Simulation summary

According to r²SCAN, CoPt8 (I4/mmm) (+1.5% biaxial strain in the (001) plane) has a net spin moment of 0.5 Bohr magnetons per atom.

According to LDA, WMn2Pt (P4/mmm, no. 123) (+1.6% axial strain in the [110] direction) has a net spin moment of 0.4 Bohr magnetons per atom.

At the PBEsol level, L10 MnPd (remark: not the ground state) shows a net spin moment of 2.2 Bohr magnetons per atom.

At the r²SCAN+rVV10 level, Ni2SnO4 (Fd-3m, no. 227) (remark: not the ground state) shows a net spin moment of 0.6 Bohr magnetons per atom.